Simulation summary

Calculations on a cerium substitutional on titanium (Ce(Ti)) in anatase TiO2 (space group I41/amd) (chemical potentials referenced to the elemental phases) with rev-vdW-DF2 with HSE06 band edges (remark: not checked against measurements) yield a formation energy with Fermi level in mid gap of 0.88 eV and a most stable charge with Fermi level in mid gap of 0.00 e.
Calculations on a bismuth substitutional on hafnium (Bi(Hf)) in triclinic ordered Hf0.5Zr0.5O2 (space group P-1) (atomically ordered alloy, each species in equilibrium with its pure elemental phase) with r2SCAN with HSE06 band edges (remark: not checked against measurements) yield a formation energy with Fermi level in mid gap of 8.43 eV and a most stable charge with Fermi level in mid gap of -1 e.
Calculations on a bromine substitutional on oxygen (Br(O)) in hexagonal La2O3 (space group P-3m1) (site 1a, first shell 6 × La and 6 × O at 2.94 Å on average, μi = μi(elemental)) with r2SCAN with HSE06 band edges (remark: a lower state may be missing; not checked against measurements) yield a formation energy with Fermi level in mid gap of 2.77 eV and a most stable charge with Fermi level in mid gap of 1 e.
With rev-vdW-DF2 with HSE06 band edges, we obtain for a calcium substitutional on indium (Ca(In)) in InP (chemical potentials referenced to the elemental phases) (remark: not checked against measurements) a formation energy with Fermi level in mid gap of -0.38 eV and a most stable charge with Fermi level in mid gap of -1 e.
With rev-vdW-DF2 with HSE06 band edges, we obtain for an arsenic substitutional on nitrogen (As(N)) in cubic BN (chemical potentials referenced to the elemental phases) (remark: not converged with the cell's size; not checked against measurements) a formation energy with Fermi level in mid gap of 9.93 eV and a most stable charge with Fermi level in mid gap of 0.00 e.
Calculations on a molybdenum substitutional on aluminum (Mo(Al)) in monoclinic ordered Sc0.125Al0.875N (space group Cm) (alloy with ordered site occupancy, 2a crystallographic site with 4 adjacent nitrogen atoms, 1.91 Å away on average, μi set to the energy per atom of each pure element) with r2SCAN with HSE06 band edges (remark: not checked against measurements) yield a formation energy with Fermi level in mid gap of 3.97 eV and a most stable charge with Fermi level in mid gap of 1 e.
Calculations on an erbium substitutional on zirconium (Er(Zr)) in tetragonal ZrO2 (space group P42/nmc) (chemical potentials referenced to the elemental phases) with r2SCAN with HSE06 band edges (remark: the guest's 4f shell is frozen; not checked against measurements) yield a formation energy with Fermi level in mid gap of 0.72 eV and a most stable charge with Fermi level in mid gap of -1 e.
With rev-vdW-DF2 with HSE06 band edges, we obtain for a nitrogen substitutional on oxygen (N(O)) in ferroelectric orthorhombic HfO2 (site 4a, first shell 3 × Hf and 1 × O at 2.21 Å on average, μi = μi(elemental)) (remark: not checked against measurements) a formation energy with Fermi level in mid gap of 4.46 eV and a most stable charge with Fermi level in mid gap of -1 e.
With HSE, we obtain for a phosphorus substitutional on zinc (P(Zn)) in ZnTe (chemical potentials referenced to the elemental phases) (remark: not checked against measurements) a formation energy with Fermi level in mid gap of 3.62 eV, a most stable charge with Fermi level in mid gap of 0.00 e, a formation energy with Fermi level at valence band top (charge +1) of 2.48 eV, a formation energy with Fermi level at valence band top (charge 0) of 3.62 eV, a formation energy with Fermi level at valence band top (charge -1) of 5.24 eV and a formation energy with Fermi level at valence band top (charge -2) of 7.09 eV.
Calculations on silver at an interstitial site (Ag(i)) in 3C-SiC (chemical potentials referenced to the elemental phases) with r2SCAN with HSE06 band edges (remark: a lower state may be missing; not checked against measurements) yield a formation energy with Fermi level in mid gap of 9.51 eV and a most stable charge with Fermi level in mid gap of 1 e.
With HSE, we obtain for zinc at an interstitial site (Zn(i)) in 2H-WSe2 (chemical potentials referenced to the elemental phases) (remark: a lower state may be missing; not checked against measurements) a formation energy with Fermi level in mid gap of 2.21 eV, a most stable charge with Fermi level in mid gap of 1 e, a formation energy with Fermi level at valence band top (charge +2) of 0.95 eV, a formation energy with Fermi level at valence band top (charge +1) of 1.45 eV and a formation energy with Fermi level at valence band top (charge 0) of 2.31 eV.
With rev-vdW-DF2 with HSE06 band edges, we obtain for sodium at an interstitial site (Na(i)) in tetragonal BaTiO3 (space group P4mm) (chemical potentials referenced to the elemental phases) (remark: the perfect host is probably unstable at 0 K; a lower state may be missing; not checked against measurements) a formation energy with Fermi level in mid gap of 1.65 eV and a most stable charge with Fermi level in mid gap of 1 e.
With r2SCAN with HSE06 band edges, we obtain for Ir on Si's site in alpha-Si3N4 (space group P31c) (on the 6c site with 4 N neighbours at a mean 1.74 Å, with the pure elements as reservoirs) (remark: not checked against measurements) a formation energy with Fermi level in mid gap of 7.37 eV and a most stable charge with Fermi level in mid gap of 0.00 e.
With r2SCAN with HSE06 band edges, we obtain for lithium at an interstitial site (Li(i)) in α-TeO2 (chemical potentials referenced to the elemental phases) (remark: a lower state may be missing; not checked against measurements) a formation energy with Fermi level in mid gap of -2.09 eV and a most stable charge with Fermi level in mid gap of 1 e.